DFT results

formula, case, method, remark, result
bare Co(0001), "surface Co atom (bonded to H and 9 Co; level with the adsorbate-free surface's top heavy atom; one of 2 alike) beside reacted SiH(NMe2)3 (split into C6H18N3Si (on Co) and H (on Co)), coverage 1.19 per nm²", r2SCAN on r2SCAN+rVV10 geometries, other products may be lower, ground-state partial charge on Co from Bader analysis 0.05 e; Bader charge of Co with the core hole (hole charge included) -0.06 e; local spin magnetic moment on Co in the ground state 1.82 μ_B; μ_spin(Co) with the core hole 0.46 μ_B
clean Si-Co-Si trilayer-terminated CoSi2(111), "surface Co atom (bonded to 7 Si, and to Cl of the adsorbate; 0.5 Å below the adsorbate-free surface's top heavy atom) beside reacted GeCl4 (split into Cl3Ge (on Co and Si) and Cl (on Co and Si)), θ = 0.91 nm⁻²", r2SCAN on r2SCAN+rVV10 geometries, other products may be lower, ground-state partial charge on Co from Bader analysis -0.78 e; Bader charge of Co with the core hole (hole charge included) -0.53 e